compound; space group; system; functional; maximum long-time d-shell magnetic moment in the paramagnetic phase [μ_B]; largest instantaneous d-electron local moment [μ_B]; mass enhancement m*/m
L12 TiCo3; Pm-3m; +1.5% biaxial strain in the (001) plane; PBEsol+DMFT; 0.456; 1.617; 1.713
RuIr5; Cmmm; -; PBEsol+DMFT; 0.129; 1.568; 1.040
FeB-type TiSi; Pnma; +0.5% biaxial strain in the (001) plane; PBEsol+DMFT; 0.103; 1.637; 1.140
intermetallic MgTa₂Ti; P4/mmm; -; PBEsol+DMFT; 0.211; 1.615; 1.086